Calculated properties

LAK on r2SCAN geometries predicts that a Zn atom (bonded to 4 O; 2.77 Å from the defect) at interstitial H (charge +1; as a hydroxyl; nearest metals In at 2.4 Å, In at 2.6 Å, Zn at 2.8 Å, Zn at 2.8 Å and Ga at 2.8 Å) in a-InGaZnO4 model prepared by cooling at 270 K/ps (remark: such values missed their lab check; a learned potential made the glass) has a quadrupole coupling C_Q of ⁶⁷Zn of -27.5 MHz.